{"compound": "CuMgAs", "space_group": "P4/nmm, tetragonal", "method": "r²SCAN", "first-stage gravimetric S uptake capacity [%]": 14.8}
{"compound": "FeMoP", "space_group": "Pnma, orthorhombic", "method": "r²SCAN", "first-stage gravimetric S uptake capacity [%]": 11.7}
{"compound": "Co4Fe", "space_group": "I4/m, tetragonal", "method": "r²SCAN", "first-stage gravimetric S uptake capacity [%]": 29.3}